Task: estimate the transition-state theory on r2SCAN+rVV10 result for the reaction Si-O + NH3 → Si-NH2 + H-O of one molecule with one Si-O bond in amorphous SiOₓ with x = 1.75 (modelled as Si40O70) (at one 1.63 Å bond picked for a low transition state, with the attacked Si bonded to 4 O, and the leaving O to 2 Si at an angle of 137° to the bond) (remark: not checked against measurements; the glass is a bond-switching model; may be several orders of magnitude too high; no tunnelling or back reaction).
Answer: log10 of the rate constant in s⁻¹ (once the molecule is beside the bond, 25 °C) -2.0 and log10 of the rate per bond in s⁻¹ (in equilibrium with the gas at 1 bar, 25 °C) -2.1

Task: estimate the LAK on r2SCAN geometries result for an H atom (of a hydroxyl; nearest O at 0.971 and 2.19 Å; its O has In at 2.17 Å (which has 5 O), Zn at 2.26 Å (6 O), In at 2.27 Å (5 O)) at interstitial H (charge +1; as a hydroxyl; nearest metals In at 2.5 Å, In at 2.6 Å, Zn at 2.7 Å, In at 2.8 Å and Zn at 2.8 Å) in amorphous multicomponent oxide with In, Ga and Zn cations in a mole ratio of 1:1:2 (remark: such values missed their lab check, which had only other elements; a learned potential made the glass).
Answer: quadrupole coupling C_Q of ²H 0.284 MHz and field-gradient asymmetry η 0.04

Task: estimate the LAK on r2SCAN geometries result for a Zn atom (bonded to 5 O at 1.97 to 2.20 Å) (the higher in coupling of 2 such) in amorphous InGaZnO4 (defect-free, quenched sample 7) (remark: such values missed their lab check; a learned potential made the glass).
Answer: quadrupole coupling C_Q of ⁶⁷Zn 25.4 MHz

Q: What does HSE06 give for zirconium-doped wurtzite Al0.75Sc0.25N (12.5% of the cation sites) with 4.17% compensating cation vacancies (stress-free, one quasi-random Al28Sc12Zr6N48 cell)?
A: The static permittivity perpendicular to c (at fixed strain) is 10.08 and the static permittivity along c (at fixed strain) is 17.23.